{"compound": "Al4SbAs3", "space_group": "P-42m", "system": "neutral V_As (site 1 of 2), biaxially strained by +1.5% in the (001) plane, cell of 64 atoms", "method": "GGA-PBEsol", "mean outward shift of the defect site's first shell of neighbours [Å]": -0.301, "largest shift of a host atom [Å]": 0.433}
{"compound": "YAl3O6", "space_group": "R3", "system": "Ge_Al (site 1 of 3), dopant: Ge, 16.7%", "method": "GGA-PBEsol", "net spin moment of the cell [μB]": 0.905, "largest spin moment on one atom [μB]": 0.230}
{"compound": "PbGe3SSe3", "space_group": "Pm", "method": "GGA-PBE", "remark": "doubtful: it includes the strain energy of another functional's geometry", "formation energy [eV per atom]": -0.3}
{"compound": "BiSb3Se2Te4", "space_group": "Cm", "method": "GGA-PBE", "calculated smallest direct gap [eV]": 0.266}
{"compound": "chalcopyrite MgSiAs2", "space_group": "I-42d", "method": "PET-MAD-S 1.6 (machine-learned potential)", "formation energy [eV per atom]": -0.4}
{"compound": "Cs2Ga2Br3Cl3", "space_group": "Fmm2", "system": "(110) surface, 11.3 Å film", "method": "HSE", "ionization energy [eV]": 6.0}
{"compound": "FeTi2S4 (001) surface", "space_group": "C2/m", "system": "10.1 Å thick film", "method": "GGA-PBEsol", "remark": "doubtful", "work function [eV]": 5.0}
{"compound": "Al4GeO8 (001) surface", "space_group": "C2/m", "system": "15.2 Å thick film", "method": "AM05", "remark": "doubtful: it includes the strain energy of another functional's geometry", "surface energy [J/m²]": 1.8}
{"compound": "γ-GaSe", "space_group": "R3m", "method": "PBE+D3(BJ)", "lattice constant a [Å]": 3.780, "lattice constant c [Å]": 23.82, "lab value": "a = 3.747, c = 23.91 Å (γ)"}
{"compound": "TaNbN2", "space_group": "Pmm2", "system": "neutral Nb_Ta (site 2 of 2), 24-atom supercell", "method": "GGA-PBEsol", "density of states within about 0.4 eV of the Fermi level [states/eV per atom]": 0.099}
{"compound": "smithsonite (ZnCO3)", "system": "neutral C_i, 40-atom cell, μi = μi(pure element)", "method": "r²SCAN", "formation energy [eV]": 4.9}
{"compound": "RbBS3", "space_group": "P21/c", "method": "r²SCAN", "calculated band gap [eV]": 2.7}
{"compound": "Ru (110) surface", "space_group": "Fm-3m", "system": "6.7 Å thick film", "method": "PET-MAD-S 1.6 (machine-learned potential)", "surface energy [J/m²]": 3.0}
{"compound": "GeSb2S4", "space_group": "R3m", "method": "rev-vdW-DF2", "calculated gap between filled and empty levels [eV]": 0.197, "calculated widest gap near the Fermi level [eV]": 0.208}
{"compound": "InGaAsSb (11-20) surface", "space_group": "P3m1", "system": "6.6 Å thick film", "method": "PET-OMat-S (machine-learned potential)", "surface energy [J/m²]": 0.3}
{"compound": "Mo2Pt3Au3", "space_group": "P4mm", "method": "revPBE", "calculated band gap [eV]": 0.0}